First-principles data

| Formula | System | Functional | Remark | Result |
|---|---|---|---|---|
| clean Cu(111) | reaction HfCp(NMe2)3 → C11H22HfN3* + H* (by C-H scission; HfCp(NMe2)3 = (cyclopentadienyl)tris(dimethylamido)hafnium) at a full inhibitor layer of octylphosphonic acid (bound by OctPO3H2 → PC8H18O3* + ½ H2; 5.4 per nm²), surface cell area 1.48 nm², p = 10 Pa | transition-state theory on rev-vdW-DF2//r²SCAN+rVV10 | not checked against measurements; a surface atom is drawn up, over an unknown barrier; from a constrained structure, not a true saddle; its electronic state is in doubt; with estimated vibrations | Arrhenius activation energy at 250 °C, relative to the adsorbed state 4.29 eV; base-10 logarithm of the unimolecular rate constant from the adsorbed state in s⁻¹ at 250 °C -28.6; log10 of the reactive uptake coefficient at 250 °C -43.9 |
| bare TiN(100) surface | reaction C2H5S* + H2 → EtSH + H* at a full inhibitor layer of ethanethiol (bound by EtSH → C2H5S* + ½ H2; 5.0 per nm²), surface cell area 1.78 nm² | r²SCAN+rVV10 | this method missed its lab check on layers' densities and losses | reaction energy including product desorption, relative to the separated reactants 1.62 eV |
| bare Ru(0001) | bis(cyclopentadienyl)ruthenium adsorbed on a full inhibitor layer of ethanol (bound by EtOH → C2H5O* + ½ H2; 5.7 per nm²), 1.57 nm² cell | optB88-vdW//r²SCAN+rVV10 | not checked against measurements | E$_{ads}$ of the molecule (negative = bound) -0.65 eV |
| amorphous HfO2 with 6.7 OH per nm² | reaction HfCl4 → HfCl3* + Cl* at a full inhibitor layer of isopropanol (bound by iPrOH + OH* → C3H7O* + H2O; 5.0 per nm²), 1.19 nm² cell | r²SCAN+rVV10 | not checked against measurements; includes a rearrangement of the surface; one patch of a glass that a learned potential made; other bonds change too | energy change of reaction from isolated reactants to adsorbed products -0.74 eV |